With PET-OMat-S (machine-learned potential), we obtain for Zr4VN4 (#87) a shear modulus (Hill average) of 90.24 GPa, a Young's modulus (Hill average) of 230.8 GPa, an elastic constant C11 of 280.6 GPa, an elastic constant C12 of 139.0 GPa, an elastic constant C13 of 87.28 GPa and an elastic constant C33 of 380.3 GPa.